Compound	Symmetry	System	Functional	Result
Li7TaO6	R3, No. 146	n-type carriers	HSE06 with spin–orbit coupling	thermoelectric power (TEP) at 600 K with doping of 1e+18 per cubic centimetre -836 μV/K; thermoelectric power (TEP) at 600 K with doping of 1e+19 per cubic centimetre -637 μV/K; thermoelectric power (TEP) at 600 K with doping of 1e+20 per cubic centimetre -438 μV/K; thermoelectric power (TEP) at 600 K with doping of 1e+21 per cubic centimetre -238 μV/K
SrHo2S4	Pnma, No. 62	-	r2SCAN	root-mean-square displacement of Sr along one axis at 298 K 0.099 Å; root-mean-square displacement of Ho along one axis at 298 K 0.084 Å; root-mean-square displacement of S along one axis at 298 K 0.090 Å